DFT results

Crystal	Symmetry	Theory	Mean Bader basin volume (Ti) [Å³]	Mean Bader basin volume (Te) [Å³]
orthorhombic TiTe3 (titanium telluride)	Cmcm	r²SCAN+rVV10	11.2	33.1